DFT results

r²SCAN predicts that ordered In₀.₇₅Ga₀.₂₅Sb₀.₂₅As₀.₇₅ (space group Amm2) ((100) biaxial strain, ε = +3.6%) has a lattice parameter a of 4.244 Å, a unit-cell edge length b of 8.944 Å, a length of lattice vector c of 12.67 Å, a ρ_calc of 5.251 g/cm3, a mean nearest-neighbor separation of 2.626 Å and a shortest In–neighbor distance in the first coordination shell of 2.668 Å.
r²SCAN predicts that ZnTa2O6 (space group P42/mnm) (-3% uniaxial strain along [001]) has a lattice parameter a of 4.789 Å, a length of lattice vector c of 8.914 Å, a ρ_calc of 8.500 g/cm3, a mean nearest-neighbor separation of 1.981 Å, a shortest O–neighbor distance in the first coordination shell of 1.962 Å and a maximum distance from O to its first-shell neighbors of 2.108 Å.